Calculated properties

1. diffusion of the interstitial C along the Σ9 (221)[1-10] symmetric tilt grain boundary in CsCl-type NiAl: RPBE (remark: not checked against measurements) segregation energy referenced to the identical defect in bulk NiAl (negative values favor segregation) -0.98 eV